Calculated properties

compound, space group, method, remark, electron effective mass [m0]
monoclinic Mg2Cd2SeS3, C2, DFT-r2SCAN, -, 0.22
BaMg2SbBi, P3m1, DFT-PBEsol, -, 0.31
cubic PbSr2, Fm-3m, DFT-PBEsol, -, 0.10
AsSe5F, P1, DFT (LDA), doubtful, 0.82
hexagonal TaLiTe2, P63/mmc, DFT-r2SCAN, -, 0.45
monoclinic CsHTe3, P21, r2SCAN+SOC, doubtful, 0.56
KLi6PO6, R-3m, DFT-r2SCAN, -, 0.52
orthorhombic Mg3SrBaO5, Imm2, DFT (LDA), -, 0.42
tetragonal ZnBeTe2, I-42d, DFT (LDA), -, 0.35
monoclinic ZnSn2HgS4, C2/m, DFT-HSE06, -, 0.23
rhombohedral Cd4MgSSe4, R3m, vdW-DF2, -, 0.06
monoclinic BiBaBO4, C2/m, DFT-PBEsol, -, 0.79
rhombohedral Al3Ga4P4As3, R3m, r2SCAN+rVV10+SOC, -, 0.39
monoclinic Ag2MgGeSSe3, Cm, DFT-PBEsol, doubtful: the gap is so narrow that the bands may be inverted, 0.06
rhombohedral GaInS2, R3m, HSE06+D3(BJ), doubtful, 0.47
trigonal CdBa2H6, P-3m1, DFT-r2SCAN, -, 0.37
rhombohedral Rb3KSeTe, R3m, DFT (LDA), -, 0.28
orthorhombic AuKNaAs, Ama2, HSEsol+SOC, -, 0.30
rhombohedral TlKI2, R3m, AM05, -, 0.37
FrLuO2, P63/mmc, DFT-r2SCAN, -, 0.39
RbLiZnO2, P3m1, DFT (LDA), -, 0.26
hexagonal AgRbTe, P63/mmc, DFT-PBEsol, -, 0.06
Pb4HgZnTe6, P3m1, TASK, -, 0.17
orthorhombic AuRb2Cs2Br3, Cmmm, r2SCAN+D4, doubtful, 1.01
cubic AgCaSrP, F-43m, DFT-r2SCAN, doubtful: the gap is so narrow that the bands may be inverted, 0.17
monoclinic Sn2Pb2TeS2Se, Cm, GLLB-SC, doubtful, 0.16
SnSi2P3, P1, r2SCAN+rVV10, doubtful, 0.29
triclinic N4I3BrCl4, P-1, HSE06+D3(BJ), -, 1.67
monoclinic ZrMgNa2S4, P2/m, MS0, -, 0.61
orthorhombic Cs2P2S5O, Imm2, DFT-PBEsol, doubtful, 0.73
Al4SbBi3, P-43m, DFT (LDA), doubtful: the gap is so narrow that the bands may be inverted, 0.02
orthorhombic Al2Ga2B3P7, Imm2, DFT-r2SCAN, doubtful, 0.35